DFT results

cubic AgCo4Hf (F-43m)
functional: r²SCAN
magnitude of the spin contribution to the hafnium magnetic moment in the presence of SOC: 0.39 μB
magnitude of the spin contribution to the cobalt magnetic moment in the presence of SOC: 1.74 μB
total spin mag. moment incl. SO coupling: 5.75 μB per formula unit

monoclinic Sn2P2Se6 (Pc)
functional: r²SCAN+rVV10
stiffness coefficient c11: 45.7 GPa
stiffness coefficient c12: 16.5 GPa
stiffness coefficient c13: 12.3 GPa
stiffness coefficient c22: 35.5 GPa
stiffness coefficient c23: 16.5 GPa
stiffness coefficient c33: 28.9 GPa

tetragonal LaBa2TlF8 (I-4m2)
functional: r²SCAN shifted to the HSE06 gap
RI (long-wavelength limit): 1.60
electronic contribution to the dielectric constant: 2.57
refractive index at a wavelength of 589 nm: 1.62
static electronic birefringence: 0.001
birefringence at a wavelength of 589 nm: 0.002
Vd: 53

monoclinic Sn3Co2 (C2/c)
functional: r²SCAN
compression modulus: 91 GPa

KYTeSe (R3m)
functional: r²SCAN+rVV10
mh (∥ ab): 0.45 m0
hole effective mass along [001]: 3.1 m0

rhombohedral AuCoLa2 (R-3m)
functional: r²SCAN
size of the Co NMR quadrupolar coupling CQ: 10.4 MHz
highest pure quadrupole resonance frequency of cobalt: 2.23 MHz

tetragonal Al2CoFe (I4/mmm)
functional: r²SCAN
largest magnetic moment from the spin density integrated over an atomic sphere: 1.96 μB

tetragonal ZnRu5Ta2B2 (P4/mbm)
functional: r²SCAN
average interband dielectric loss factor ε″ over the 800–2500 nm band: 21